Relaxed structures from a DFT study of these cases:
- an N vacancy with added F near the interface of h-BN on monolayer MoS2
- an N vacancy near the interface of h-BN on monolayer MoS2

They can include metastable forms and reference structures, such as a clean host or a free molecule. Learned potentials proposed many of the starting structures, and made any amorphous part.

A periodic cell (B126FMo26N126S52, charge +1), relaxed in r2SCAN+rVV10:
331
Lattice="11.4384 0 0 0 19.8119 0 0 0 16.3476" pbc="T T T"
S 9.798 0.759 1.529
S 6.717 1.519 1.536
S 3.638 2.278 1.536
S 0.56 3.044 1.532
S 8.921 3.81 1.536
S 5.837 4.57 1.531
S 2.757 5.333 1.537
S 11.118 6.096 1.531
S 8.038 6.859 1.536
S 4.953 7.622 1.535
S 1.878 8.384 1.528
S 10.236 9.147 1.528
S 7.155 9.906 1.528
S 4.078 10.67 1.526
S 0.999 11.433 1.524
S 9.356 12.191 1.523
S 6.276 12.952 1.523
S 3.196 13.714 1.522
S 0.117 14.476 1.523
S 8.477 15.235 1.523
S 5.396 15.996 1.523
S 2.314 16.761 1.523
S 10.677 17.521 1.523
S 7.599 18.283 1.527
S 4.516 19.044 1.527
S 1.437 19.808 1.527
Mo 8.039 0.248 3.082
Mo 4.957 1.01 3.084
Mo 1.877 1.771 3.084
Mo 10.239 2.537 3.084
Mo 7.155 3.301 3.078
Mo 4.08 4.062 3.079
Mo 0.997 4.824 3.085
Mo 9.357 5.588 3.085
Mo 6.275 6.347 3.078
Mo 3.196 7.113 3.084
Mo 0.118 7.876 3.083
Mo 8.477 8.639 3.083
Mo 5.395 9.402 3.082
Mo 2.318 10.162 3.081
Mo 10.677 10.925 3.08
Mo 7.596 11.684 3.079
Mo 4.517 12.446 3.079
Mo 1.438 13.208 3.079
Mo 9.796 13.967 3.078
Mo 6.716 14.728 3.079
Mo 3.635 15.49 3.078
Mo 0.557 16.253 3.079
Mo 8.918 17.012 3.079
Mo 5.836 17.774 3.08
Mo 2.756 18.537 3.081
Mo 11.115 19.299 3.08
S 9.799 0.756 4.636
S 6.72 1.522 4.633
S 3.639 2.282 4.633
S 0.559 3.042 4.637
S 8.916 3.807 4.633
S 5.837 4.57 4.633
S 2.76 5.331 4.634
S 11.116 6.096 4.637
S 8.033 6.859 4.633
S 4.958 7.621 4.633
S 1.879 8.386 4.637
S 10.236 9.149 4.636
S 7.155 9.911 4.636
S 4.077 10.672 4.635
S 0.999 11.435 4.635
S 9.356 12.193 4.635
S 6.277 12.952 4.635
S 3.196 13.715 4.634
S 0.117 14.476 4.634
S 8.477 15.234 4.634
S 5.395 15.995 4.635
S 2.314 16.759 4.634
S 10.677 17.52 4.634
S 7.599 18.281 4.634
S 4.516 19.043 4.636
S 1.435 19.805 4.635
N 5.541 3.136 7.832
B 5.814 4.554 7.83
N 7.178 5.026 7.836
N 4.723 5.499 7.833
N 8.808 0.308 7.942
B 2.547 0.779 7.928
N 6.358 0.779 7.95
N 3.908 1.25 7.918
B 0.095 1.251 7.906
N 1.457 1.723 7.898
B 9.082 1.723 7.903
B 6.63 2.193 7.879
N 10.444 2.196 7.899
B 4.18 2.665 7.871
N 7.993 2.666 7.87
B 1.729 3.139 7.902
N 3.091 3.611 7.876
B 10.717 3.611 7.918
N 0.64 4.083 7.932
B 8.267 4.082 7.87
N 9.628 4.555 7.918
B 3.362 5.027 7.882
N 2.273 5.97 7.949
B 7.451 6.441 7.884
B 4.996 6.913 7.87
N 6.36 7.384 7.873
N 3.906 7.856 7.92
B 6.632 8.799 7.908
B 4.179 9.271 7.927
N 5.541 9.742 7.902
B 5.814 11.158 7.92
B 3.362 11.63 7.95
N 7.176 11.629 7.929
N 4.725 12.102 7.933
B 0.913 18.704 7.948
B 9.898 19.176 7.949
N 11.261 19.648 7.921
B 4.997 0.307 7.968
B 0.912 5.498 7.973
B 9.901 5.969 7.968
N 11.261 6.441 8.022
N 8.812 6.912 7.953
B 2.545 7.385 7.968
B 0.095 7.855 8.037
N 1.456 8.327 8.025
B 9.083 8.327 7.986
N 10.444 8.798 8.036
N 7.994 9.27 7.951
B 1.728 9.742 8.004
N 3.089 10.214 7.958
B 10.716 10.213 8.015
N 0.639 10.685 8.012
B 8.266 10.685 7.955
N 9.627 11.156 7.981
B 0.911 12.1 7.977
N 2.273 12.573 7.959
B 9.899 12.572 7.967
B 7.448 13.046 7.957
N 11.261 13.044 7.961
B 4.997 13.517 7.968
N 8.81 13.517 7.963
B 2.546 13.988 7.969
N 6.359 13.989 7.981
B 0.095 14.46 7.958
N 3.909 14.461 7.988
N 1.457 14.931 7.965
B 9.082 14.932 7.979
B 6.631 15.404 8.021
N 10.444 15.404 7.962
B 4.181 15.875 8.023
N 7.992 15.876 8.014
B 1.73 16.346 7.979
N 3.092 16.818 8.015
B 10.716 16.819 7.966
N 0.64 17.29 7.959
B 8.264 17.291 8.014
B 5.814 17.762 8.047
N 9.626 17.762 7.98
B 3.364 18.233 8.007
N 7.175 18.234 8.034
N 4.725 18.705 8.028
N 2.275 19.176 7.963
B 7.447 19.648 7.98
N 5.542 16.347 8.052
N 5.816 4.556 10.768
B 5.544 3.144 10.972
B 7.175 5.027 10.973
B 4.728 5.497 10.974
N 6.631 2.201 11.077
N 4.184 2.672 11.078
B 7.992 2.672 11.117
B 3.095 3.614 11.119
N 8.264 4.086 11.078
N 3.368 5.027 11.08
N 7.448 6.439 11.08
N 4.999 6.91 11.078
B 6.36 7.382 11.118
N 4.999 0.315 11.205
B 8.81 0.313 11.231
N 2.55 0.786 11.232
B 6.36 0.789 11.177
B 3.911 1.26 11.178
B 1.46 1.727 11.232
N 9.081 1.729 11.207
B 10.445 2.2 11.229
N 1.733 3.143 11.209
N 10.716 3.614 11.229
B 0.641 4.085 11.227
B 9.624 4.555 11.179
N 0.916 5.498 11.231
B 2.28 5.967 11.181
N 9.899 5.969 11.211
B 11.263 6.441 11.24
B 8.807 6.911 11.182
N 2.55 7.383 11.209
B 3.913 7.852 11.178
B 1.459 8.327 11.245
N 9.082 8.325 11.235
N 6.632 8.796 11.207
N 4.183 9.268 11.231
B 7.994 9.27 11.232
B 5.543 9.742 11.231
B 7.177 18.239 11.249
B 4.726 18.71 11.241
N 7.449 19.655 11.231
N 0.097 1.257 11.25
N 0.097 7.855 11.253
B 10.444 8.798 11.253
N 1.731 9.742 11.255
B 3.093 10.213 11.251
N 10.717 10.214 11.259
B 0.641 10.686 11.258
N 8.266 10.685 11.252
N 5.816 11.157 11.251
B 9.628 11.158 11.255
N 3.365 11.629 11.257
B 7.177 11.63 11.252
N 0.913 12.102 11.256
B 4.726 12.102 11.254
B 2.275 12.574 11.256
N 9.901 12.574 11.255
N 7.45 13.045 11.254
B 11.262 13.046 11.254
N 4.998 13.517 11.254
B 8.812 13.518 11.253
N 2.547 13.989 11.254
B 6.36 13.99 11.254
N 0.096 14.462 11.253
B 3.909 14.461 11.254
B 1.458 14.934 11.253
N 9.084 14.934 11.253
N 6.633 15.406 11.254
B 10.445 15.406 11.253
N 4.181 15.877 11.254
B 7.994 15.878 11.254
N 1.73 16.349 11.255
B 5.543 16.35 11.254
B 3.092 16.822 11.254
N 10.718 16.822 11.256
B 0.641 17.293 11.256
N 8.266 17.294 11.256
N 5.815 17.766 11.251
B 9.628 17.766 11.255
N 3.365 18.238 11.252
N 0.914 18.71 11.258
B 2.277 19.182 11.25
N 9.9 19.182 11.253
B 11.262 19.653 11.255
F 5.811 4.547 13.107
N 5.543 16.346 14.446
B 0.918 5.501 14.536
N 11.265 6.441 14.478
B 0.097 7.857 14.456
N 1.458 8.329 14.473
B 9.087 8.324 14.523
N 10.446 8.799 14.451
B 1.729 9.743 14.491
N 3.09 10.216 14.535
B 10.717 10.213 14.475
N 0.639 10.686 14.482
B 8.266 10.682 14.538
N 9.627 11.155 14.512
B 3.363 11.63 14.545
B 0.912 12.101 14.52
N 2.273 12.573 14.539
B 9.899 12.571 14.53
B 7.448 13.044 14.538
N 11.26 13.044 14.537
B 4.998 13.516 14.53
N 8.81 13.515 14.537
B 2.547 13.988 14.531
N 6.36 13.988 14.518
B 0.095 14.46 14.542
N 3.909 14.459 14.511
N 1.457 14.931 14.537
B 9.082 14.932 14.521
B 6.632 15.403 14.477
N 10.444 15.404 14.538
B 4.181 15.874 14.475
N 7.993 15.875 14.482
B 1.73 16.346 14.518
N 3.092 16.816 14.481
B 10.716 16.819 14.529
N 0.64 17.29 14.534
B 8.265 17.291 14.478
B 5.816 17.76 14.451
N 9.626 17.764 14.513
B 3.364 18.23 14.491
N 7.176 18.233 14.459
B 0.913 18.704 14.537
N 4.726 18.702 14.476
N 2.275 19.174 14.53
B 9.899 19.179 14.537
B 7.446 19.646 14.532
B 4.997 0.303 14.574
N 8.809 0.311 14.554
B 2.551 0.776 14.583
N 6.36 0.772 14.61
N 3.908 1.242 14.641
B 0.099 1.253 14.576
N 1.462 1.725 14.593
B 9.078 1.729 14.604
N 10.446 2.198 14.592
B 1.741 3.142 14.604
B 10.724 3.616 14.585
N 0.65 4.084 14.558
B 5.817 4.552 14.578
N 9.64 4.556 14.629
N 2.273 5.974 14.603
B 9.905 5.97 14.562
N 8.82 6.914 14.597
B 2.546 7.386 14.57
N 3.903 7.861 14.642
B 6.631 8.789 14.608
B 4.177 9.271 14.589
N 7.994 9.266 14.552
N 5.542 9.739 14.602
B 5.814 11.155 14.574
N 7.177 11.627 14.56
N 4.726 12.1 14.564
N 11.262 19.65 14.558
N 7.991 2.671 14.694
N 3.101 3.613 14.697
B 7.463 6.434 14.745
N 6.361 7.377 14.696
B 6.623 2.188 14.754
B 4.192 2.655 14.767
B 8.275 4.094 14.756
B 3.367 5.04 14.75
B 4.987 6.91 14.765
N 5.539 3.105 14.922
N 7.211 5.036 14.91
N 4.704 5.518 14.918

A periodic cell (B126FMo26N126S52, charge +1), relaxed in r2SCAN+rVV10:
331
Lattice="11.4384 0 0 0 19.8119 0 0 0 16.3476" pbc="T T T"
S 4.38 0.354 1.526
S 1.299 1.119 1.527
S 9.656 1.881 1.532
S 6.582 2.646 1.537
S 3.503 3.406 1.533
S 0.42 4.171 1.534
S 8.771 4.936 1.544
S 5.708 5.693 1.545
S 2.622 6.457 1.535
S 10.975 7.216 1.538
S 7.896 7.968 1.543
S 4.82 8.737 1.535
S 1.739 9.503 1.529
S 10.098 10.262 1.53
S 7.016 11.025 1.529
S 3.935 11.79 1.524
S 0.859 12.551 1.522
S 9.22 13.313 1.522
S 6.137 14.076 1.521
S 3.057 14.838 1.519
S 11.419 15.599 1.52
S 8.339 16.361 1.521
S 5.259 17.121 1.52
S 2.179 17.882 1.521
S 10.538 18.645 1.523
S 7.458 19.407 1.525
Mo 10.978 0.61 3.081
Mo 7.896 1.371 3.084
Mo 4.822 2.131 3.084
Mo 1.74 2.897 3.085
Mo 10.097 3.659 3.084
Mo 7.021 4.423 3.094
Mo 3.94 5.184 3.088
Mo 0.861 5.949 3.087
Mo 9.215 6.708 3.093
Mo 6.14 7.468 3.092
Mo 3.059 8.236 3.085
Mo 11.418 8.994 3.084
Mo 8.337 9.757 3.083
Mo 5.254 10.52 3.082
Mo 2.178 11.284 3.079
Mo 10.538 12.044 3.079
Mo 7.458 12.806 3.078
Mo 4.376 13.57 3.076
Mo 1.299 14.33 3.076
Mo 9.66 15.091 3.076
Mo 6.578 15.853 3.076
Mo 3.498 16.613 3.076
Mo 0.419 17.375 3.076
Mo 8.779 18.135 3.077
Mo 5.699 18.896 3.078
Mo 2.618 19.657 3.079
S 4.38 0.349 4.635
S 1.299 1.114 4.636
S 9.658 1.878 4.636
S 6.579 2.636 4.64
S 3.502 3.402 4.638
S 0.419 4.168 4.638
S 8.78 4.928 4.644
S 5.7 5.692 4.644
S 2.621 6.458 4.638
S 10.981 7.22 4.64
S 7.898 7.981 4.643
S 4.815 8.745 4.639
S 1.739 9.509 4.635
S 10.099 10.267 4.635
S 7.016 11.03 4.634
S 3.935 11.795 4.633
S 0.859 12.555 4.633
S 9.22 13.316 4.633
S 6.136 14.078 4.632
S 3.057 14.838 4.632
S 11.42 15.599 4.632
S 8.339 16.36 4.632
S 5.258 17.119 4.632
S 2.179 17.878 4.633
S 10.537 18.641 4.633
S 7.458 19.401 4.633
N 7.22 4.677 7.808
B 7.494 6.094 7.811
N 8.857 6.566 7.812
N 6.403 7.039 7.816
N 6.404 0.433 7.938
B 9.129 1.376 7.937
B 6.676 1.848 7.916
N 8.039 2.319 7.893
N 5.586 2.792 7.926
B 8.311 3.734 7.856
B 5.858 4.206 7.874
N 9.674 4.205 7.881
N 4.769 5.15 7.896
B 9.946 5.622 7.863
N 11.307 6.093 7.906
B 5.042 6.566 7.864
B 2.591 7.037 7.921
B 0.141 7.509 7.904
N 3.953 7.509 7.89
N 1.502 7.981 7.917
B 9.128 7.982 7.869
B 6.677 8.454 7.882
N 10.49 8.453 7.898
B 4.226 8.925 7.913
N 8.039 8.926 7.907
B 1.774 9.396 7.926
N 5.588 9.397 7.93
N 3.137 9.868 7.929
B 10.761 9.868 7.949
N 0.685 10.34 7.945
N 1.502 14.584 7.935
B 1.774 16 7.937
N 3.137 16.472 7.938
N 0.685 16.944 7.944
B 7.494 19.301 7.939
N 8.856 19.773 7.941
B 2.591 0.434 8.025
B 0.141 0.905 8.013
N 3.953 0.906 8.014
N 1.502 1.378 8.05
N 10.49 1.849 7.98
B 4.225 2.321 7.993
B 1.775 2.792 8.04
N 3.136 3.264 8.022
B 10.762 3.263 7.963
N 0.685 3.735 8.013
B 3.408 4.678 7.965
B 0.957 5.15 7.965
N 2.319 5.622 7.961
B 8.311 10.34 7.985
B 5.861 10.811 7.99
N 9.672 10.811 8
B 3.41 11.283 7.959
N 7.222 11.282 8.03
B 0.957 11.755 7.961
N 4.771 11.754 7.995
N 2.319 12.226 7.954
B 9.944 12.226 8.017
B 7.494 12.697 8.048
N 11.305 12.698 7.985
B 5.044 13.169 8.005
N 8.855 13.169 8.047
B 2.592 13.641 7.951
N 6.404 13.64 8.04
B 0.139 14.113 7.968
N 3.954 14.112 7.966
B 9.127 14.584 8.016
B 6.677 15.055 8.01
N 10.488 15.056 7.98
B 4.226 15.527 7.959
N 8.038 15.527 8.006
N 5.588 15.999 7.973
B 10.762 16.471 7.959
B 8.31 16.942 7.97
B 5.859 17.414 7.959
N 9.672 17.415 7.956
B 3.409 17.887 7.963
N 7.221 17.886 7.951
B 0.958 18.359 7.976
N 4.77 18.359 7.96
N 2.32 18.832 7.989
B 9.946 18.83 7.961
N 11.307 19.303 7.989
B 5.042 19.774 7.971
N 7.495 6.096 10.762
B 7.223 4.684 10.968
B 8.854 6.566 10.969
B 6.408 7.037 10.971
N 8.31 3.741 11.071
N 5.864 4.212 11.077
B 9.671 4.212 11.114
B 4.775 5.154 11.119
N 9.944 5.626 11.074
N 5.048 6.567 11.078
N 9.128 7.979 11.076
N 6.679 8.45 11.079
B 8.04 8.921 11.118
B 6.406 0.438 11.239
N 9.128 1.383 11.23
N 6.679 1.854 11.201
B 10.489 1.853 11.233
N 4.23 2.326 11.235
B 8.04 2.329 11.173
B 5.591 2.8 11.177
B 3.139 3.267 11.236
N 10.761 3.269 11.21
B 0.686 3.74 11.233
N 3.413 4.683 11.213
N 0.957 5.154 11.231
B 2.32 5.625 11.23
B 11.303 6.095 11.177
N 2.596 7.038 11.23
N 0.141 7.509 11.207
B 3.959 7.508 11.179
B 1.504 7.98 11.238
B 10.487 8.45 11.179
N 4.229 8.923 11.207
B 5.592 9.392 11.179
B 3.139 9.867 11.244
N 10.762 9.865 11.235
N 8.312 10.336 11.21
N 5.862 10.808 11.233
B 9.674 10.809 11.234
B 7.222 11.281 11.233
B 8.856 19.779 11.249
N 2.594 0.438 11.26
N 0.141 0.91 11.256
B 3.956 0.91 11.252
B 1.504 1.381 11.258
N 1.776 2.797 11.255
N 1.776 9.395 11.252
B 0.685 10.338 11.254
N 3.41 11.282 11.255
N 0.959 11.753 11.26
B 4.773 11.753 11.252
B 2.321 12.226 11.258
N 9.946 12.225 11.253
N 7.495 12.697 11.252
B 11.308 12.698 11.256
N 5.044 13.169 11.257
B 8.857 13.17 11.252
N 2.593 13.641 11.256
B 6.406 13.641 11.254
N 0.142 14.114 11.255
B 3.955 14.113 11.255
B 1.504 14.586 11.254
N 9.129 14.586 11.253
N 6.678 15.057 11.253
B 10.491 15.058 11.253
N 4.227 15.529 11.253
B 8.04 15.53 11.253
N 1.776 16.002 11.253
B 5.589 16.001 11.253
B 3.138 16.473 11.253
N 10.763 16.474 11.253
B 0.687 16.946 11.254
N 8.312 16.946 11.254
N 5.861 17.418 11.253
B 9.674 17.418 11.254
N 3.41 17.889 11.255
B 7.223 17.89 11.253
N 0.959 18.362 11.257
B 4.772 18.362 11.254
B 2.321 18.833 11.257
N 9.946 18.834 11.257
N 7.495 19.306 11.25
B 11.308 19.306 11.257
N 5.045 19.778 11.252
F 7.505 6.08 13.105
N 1.503 1.385 14.441
B 7.494 12.696 14.447
N 8.855 13.169 14.445
B 2.591 0.439 14.467
B 0.141 0.913 14.482
N 3.953 0.909 14.484
N 10.489 1.856 14.525
B 4.229 2.324 14.522
B 1.778 2.8 14.456
N 3.141 3.271 14.479
N 0.686 3.744 14.494
B 3.421 4.687 14.546
B 0.964 5.16 14.549
N 2.328 5.628 14.537
N 0.687 10.345 14.545
B 8.31 10.331 14.532
B 5.859 10.814 14.523
N 9.672 10.81 14.507
B 3.41 11.289 14.533
N 7.223 11.28 14.474
B 0.957 11.759 14.529
N 4.771 11.759 14.496
N 2.319 12.231 14.538
B 9.944 12.226 14.479
N 11.305 12.7 14.509
B 5.043 13.172 14.488
B 2.592 13.646 14.543
N 6.406 13.641 14.456
B 0.139 14.115 14.529
N 3.954 14.116 14.529
B 9.127 14.585 14.48
B 6.677 15.056 14.486
N 10.488 15.058 14.519
B 4.226 15.531 14.538
N 8.038 15.528 14.492
N 5.588 16.001 14.523
B 10.762 16.474 14.539
B 8.311 16.943 14.526
B 5.859 17.416 14.536
N 9.672 17.417 14.538
B 3.408 17.891 14.533
N 7.221 17.887 14.544
B 0.957 18.363 14.521
N 4.77 18.361 14.534
N 2.319 18.836 14.505
B 9.946 18.833 14.533
N 11.307 19.308 14.507
B 5.042 19.776 14.528
N 6.404 0.433 14.567
B 9.127 1.378 14.58
B 6.676 1.848 14.627
N 5.584 2.788 14.633
B 10.756 3.275 14.555
B 7.497 6.095 14.576
N 11.319 6.098 14.648
B 2.597 7.045 14.591
B 0.145 7.514 14.631
N 1.506 7.987 14.585
B 4.226 8.931 14.621
B 1.776 9.403 14.568
N 5.586 9.406 14.625
N 3.137 9.875 14.568
B 10.765 9.87 14.564
N 1.501 14.588 14.56
B 1.774 16.004 14.561
N 3.136 16.475 14.56
N 0.684 16.948 14.555
B 7.495 19.302 14.559
N 8.857 19.775 14.554
N 8.04 2.315 14.67
N 9.672 4.214 14.686
N 4.779 5.157 14.67
N 3.951 7.518 14.66
B 6.669 8.454 14.737
N 10.498 8.461 14.655
N 8.04 8.922 14.656
B 8.302 3.734 14.772
B 5.871 4.2 14.753
B 9.953 5.637 14.759
B 5.048 6.583 14.756
B 9.139 7.979 14.753
N 7.216 4.65 14.926
N 8.89 6.58 14.916
N 6.385 7.064 14.905

A periodic cell (B126FMo26N126S52, net moment 1 μB), relaxed in r2SCAN+rVV10:
331
Lattice="11.4384 0 0 0 19.8119 0 0 0 16.3476" pbc="T T T"
S 4.654 0.064 1.527
S 1.574 0.825 1.528
S 9.93 1.589 1.532
S 6.852 2.355 1.54
S 3.777 3.115 1.541
S 0.693 3.876 1.541
S 11.249 6.919 1.549
S 2.015 9.199 1.546
S 10.368 9.96 1.543
S 7.29 10.719 1.548
S 4.213 11.482 1.541
S 1.132 12.247 1.532
S 9.491 13.008 1.531
S 6.413 13.771 1.53
S 3.332 14.536 1.526
S 0.253 15.299 1.523
S 8.614 16.062 1.523
S 5.534 16.826 1.523
S 2.453 17.587 1.522
S 10.812 18.349 1.522
S 7.733 19.115 1.525
S 9.047 4.639 1.551
S 5.973 5.399 1.567
S 2.897 6.159 1.555
S 8.168 7.679 1.564
S 5.094 8.438 1.567
Mo 11.251 0.312 3.082
Mo 8.172 1.075 3.087
Mo 5.093 1.837 3.091
Mo 2.014 2.598 3.091
Mo 10.371 3.362 3.097
Mo 7.292 4.124 3.109
Mo 4.214 4.886 3.11
Mo 1.133 5.649 3.104
Mo 9.492 6.412 3.111
Mo 6.412 7.172 3.12
Mo 3.332 7.935 3.111
Mo 0.253 8.697 3.101
Mo 8.612 9.458 3.108
Mo 5.531 10.22 3.108
Mo 2.451 10.983 3.094
Mo 10.811 11.745 3.09
Mo 7.732 12.506 3.092
Mo 4.651 13.269 3.087
Mo 1.571 14.032 3.082
Mo 9.933 14.793 3.08
Mo 6.854 15.555 3.08
Mo 3.772 16.317 3.078
Mo 0.693 17.078 3.077
Mo 9.053 17.84 3.078
Mo 5.973 18.602 3.08
Mo 2.893 19.362 3.08
S 4.652 0.053 4.638
S 1.573 0.813 4.64
S 9.931 1.576 4.644
S 1.13 12.259 4.643
S 9.495 13.02 4.643
S 6.412 13.783 4.642
S 3.329 14.545 4.638
S 0.253 15.304 4.635
S 8.615 16.065 4.635
S 5.532 16.826 4.635
S 2.451 17.585 4.634
S 10.812 18.344 4.635
S 7.732 19.106 4.637
S 6.851 2.336 4.65
S 3.773 3.098 4.652
S 0.695 3.864 4.652
S 9.054 4.629 4.66
S 5.972 5.389 4.668
S 2.893 6.156 4.662
S 11.255 6.923 4.659
S 8.175 7.683 4.668
S 5.089 8.445 4.668
S 2.01 9.212 4.656
S 10.376 9.973 4.654
S 7.294 10.734 4.658
S 4.206 11.498 4.652
B 4.946 0.049 7.949
N 6.308 0.52 7.94
B 6.581 1.935 7.936
N 5.49 2.879 7.919
B 5.764 4.294 7.897
B 3.311 4.766 7.942
N 7.126 4.765 7.902
N 4.672 5.237 7.887
B 7.398 6.182 7.898
B 4.948 6.654 7.873
N 8.761 6.652 7.918
B 2.494 7.125 7.918
N 6.309 7.125 7.858
B 0.043 7.596 7.945
N 3.856 7.598 7.879
N 1.405 8.068 7.924
B 9.031 8.068 7.916
B 6.582 8.541 7.901
N 10.394 8.54 7.926
B 4.13 9.014 7.903
N 7.943 9.013 7.909
B 1.679 9.484 7.92
N 5.491 9.486 7.918
N 3.041 9.957 7.928
B 10.665 9.956 7.931
N 0.589 10.428 7.929
B 10.665 16.559 7.947
N 0.589 17.031 7.935
N 8.759 0.049 7.97
B 2.494 0.522 7.981
B 0.044 0.994 8.016
N 3.856 0.993 7.961
N 1.406 1.466 8.023
B 9.032 1.464 7.99
N 10.393 1.937 8.034
B 4.128 2.408 7.95
N 7.943 2.407 7.964
B 1.677 2.88 8.025
N 3.038 3.352 7.982
B 10.665 3.352 8.039
B 8.215 3.823 7.959
N 9.576 4.294 8.008
B 0.86 5.238 8.007
N 2.222 5.71 7.965
B 9.848 5.71 7.976
N 11.21 6.181 7.99
B 8.214 10.427 7.957
B 5.764 10.899 7.984
N 9.576 10.9 7.954
B 3.314 11.371 7.974
N 7.125 11.371 8.005
B 0.862 11.843 7.95
N 4.675 11.842 8.018
N 2.224 12.314 7.976
B 9.848 12.314 7.975
B 7.397 12.785 8.035
N 11.21 12.786 7.958
B 4.947 13.257 8.046
N 8.758 13.257 8.015
B 2.496 13.729 7.991
B 0.044 14.201 7.957
N 3.857 14.2 8.032
N 1.406 14.672 7.96
B 9.03 14.672 7.999
B 6.58 15.143 8.042
N 10.392 15.144 7.959
B 4.13 15.614 8.014
N 7.941 15.615 8.016
B 1.679 16.087 7.954
N 5.491 16.086 8.027
N 3.04 16.558 7.973
B 8.214 17.029 7.98
B 5.763 17.501 7.986
N 9.575 17.503 7.954
B 3.312 17.974 7.963
N 7.124 17.973 7.973
B 0.861 18.447 7.956
N 4.674 18.445 7.963
N 2.223 18.919 7.961
B 9.848 18.918 7.965
B 7.398 19.388 7.956
N 11.21 19.391 7.977
N 0.589 3.824 8.052
N 6.308 13.728 8.066
N 4.915 6.64 10.865
B 4.663 5.215 11.008
N 7.418 6.17 11.03
B 3.835 7.603 11.008
N 6.591 8.558 11.031
N 5.764 4.296 11.096
N 3.308 4.756 11.105
B 7.142 4.779 11.092
B 2.219 5.705 11.135
B 8.756 6.647 11.122
N 2.486 7.124 11.102
N 4.132 9.006 11.098
B 7.937 9.013 11.123
B 5.513 9.481 11.093
B 3.861 0.989 11.247
N 9.035 1.462 11.25
N 6.583 1.937 11.229
N 4.133 2.408 11.216
B 7.947 2.407 11.218
N 1.68 2.874 11.239
B 5.497 2.881 11.187
B 3.038 3.342 11.193
N 10.67 3.347 11.241
B 0.591 3.817 11.233
N 8.22 3.818 11.169
B 9.581 4.293 11.197
N 0.866 5.235 11.209
N 9.856 5.705 11.179
B 11.209 6.181 11.208
N 0.043 7.595 11.221
B 1.398 8.068 11.188
N 9.033 8.067 11.171
B 10.386 8.538 11.219
N 1.682 9.48 11.216
B 3.046 9.952 11.19
N 10.669 9.954 11.24
B 0.589 10.426 11.245
N 8.221 10.432 11.181
N 5.767 10.901 11.17
B 9.578 10.899 11.228
N 3.316 11.366 11.232
B 7.131 11.371 11.198
B 4.679 11.84 11.219
N 7.402 12.787 11.242
N 4.95 13.256 11.249
N 4.95 0.049 11.255
B 8.763 0.048 11.258
N 2.5 0.518 11.257
B 6.312 0.521 11.251
N 0.047 0.989 11.261
B 1.408 1.459 11.256
B 10.397 1.933 11.252
B 6.302 7.121 11.309
N 0.865 11.84 11.258
B 2.228 12.31 11.254
N 9.854 12.314 11.252
B 11.214 12.784 11.26
B 8.763 13.257 11.252
N 2.499 13.726 11.26
B 6.313 13.728 11.251
N 0.049 14.2 11.261
B 3.861 14.198 11.258
B 1.41 14.67 11.261
N 9.036 14.673 11.258
N 6.584 15.144 11.258
B 10.397 15.143 11.26
N 4.133 15.614 11.26
B 7.946 15.615 11.258
N 1.683 16.085 11.26
B 5.495 16.086 11.259
B 3.044 16.557 11.26
N 10.67 16.558 11.259
B 0.593 17.029 11.26
N 8.218 17.031 11.259
N 5.767 17.502 11.259
B 9.58 17.501 11.26
N 3.317 17.973 11.26
B 7.129 17.974 11.259
N 0.866 18.444 11.26
B 4.678 18.444 11.259
B 2.227 18.915 11.26
N 9.852 18.916 11.261
N 7.401 19.389 11.258
B 11.214 19.386 11.261
F 5.996 7.013 12.744
N 0.607 3.836 14.435
N 6.326 13.733 14.438
B 4.964 0.06 14.546
N 8.777 0.061 14.53
B 2.513 0.533 14.512
B 0.062 1.006 14.481
N 3.875 1.005 14.528
N 1.425 1.478 14.467
B 9.049 1.478 14.51
N 10.411 1.949 14.464
B 4.147 2.422 14.549
N 7.959 2.422 14.546
B 1.698 2.895 14.462
N 3.06 3.367 14.514
B 10.682 3.365 14.461
N 9.591 4.307 14.523
B 0.88 5.251 14.485
N 11.226 6.191 14.504
B 0.063 7.604 14.548
N 9.592 10.903 14.548
B 3.334 11.374 14.532
N 7.143 11.373 14.53
B 0.88 11.848 14.538
N 4.695 11.843 14.495
N 2.243 12.318 14.517
B 9.865 12.318 14.521
B 7.415 12.788 14.474
N 11.228 12.791 14.535
B 4.966 13.259 14.458
N 8.776 13.263 14.486
B 2.515 13.733 14.509
B 0.062 14.207 14.543
N 3.876 14.204 14.47
N 1.425 14.678 14.543
B 9.048 14.678 14.504
B 6.598 15.149 14.463
N 10.41 15.151 14.545
B 4.148 15.62 14.492
N 7.959 15.622 14.49
N 5.509 16.093 14.48
N 3.059 16.565 14.535
B 8.231 17.038 14.526
B 5.78 17.509 14.519
B 3.33 17.982 14.542
N 7.142 17.983 14.531
N 4.692 18.454 14.54
N 2.241 18.928 14.541
B 9.866 18.929 14.539
B 7.415 19.4 14.543
N 11.229 19.402 14.527
N 6.326 0.532 14.554
B 6.598 1.949 14.57
N 5.509 2.894 14.603
B 8.229 3.839 14.598
B 3.335 4.781 14.609
N 2.243 5.721 14.555
B 9.862 5.722 14.569
B 2.52 7.134 14.631
N 1.427 8.075 14.567
N 10.41 8.546 14.585
B 1.699 9.49 14.574
N 3.062 9.96 14.592
B 10.683 9.961 14.564
N 0.608 10.433 14.552
B 8.23 10.429 14.594
B 5.783 10.898 14.575
B 1.696 16.094 14.553
B 10.682 16.567 14.561
N 0.607 17.04 14.574
N 9.593 17.512 14.553
B 0.879 18.456 14.55
B 5.781 4.308 14.714
N 7.144 4.779 14.745
N 8.775 6.661 14.713
B 9.049 8.075 14.68
B 4.151 9.017 14.706
N 7.959 9.018 14.725
N 5.513 9.489 14.729
N 4.69 5.249 14.771
N 3.877 7.604 14.777
B 7.414 6.195 14.86
B 4.971 6.664 14.885
B 6.6 8.544 14.858
N 6.334 7.136 15.095
